First-principles data

## ZrAuZn₂ (space group P4/mmm, no. 123)
DFT-LDA results
remark: without LO-TO splitting
top zone-centre optical mode: 229 cm-1

## YSc₂S₃ (space group P3̄m1, no. 164)
HSE06 hybrid DFT results
remark: without LO-TO splitting
top zone-centre optical mode: 321 cm-1